Compound & Case & Method & Remark & Ga 1s BE shift (initial state only) vs. mean Ga BE of the defect-free film [eV] & Initial-state Ga 1s core-level shift (CLS) from the same atom's binding energy in the pristine structure [eV] \\
\hline
InGaZnO$_4$ with an amorphous structure & Ga atom (bonded to 4 O; 3.93 Å from the defect) at an O vacancy (charge 0; the missing O was bonded to 2 Ga and 1 Zn; nearest metals Ga at 1.3 Å, Zn at 1.9 Å, Ga at 2.5 Å, Ga at 3.1 Å and Zn at 3.4 Å) & r2SCAN meta-GGA & not checked against measurements; a learned potential made the glass; with the core hole its sign may differ & -0.16 & -0.06 \\